DFT results

Crystal  Symmetry  Case  Theory  Computed occupied-unoccupied gap [eV]
Ti2Ni-type Hf2Pt  -  substitutional Sc impurity at the Hf site (14-fold site), 1 in every 16 substituted  DFT (r2SCAN)  0.000
triclinic AgH2SO5  P-1  -  DFT-PBEsol  0.000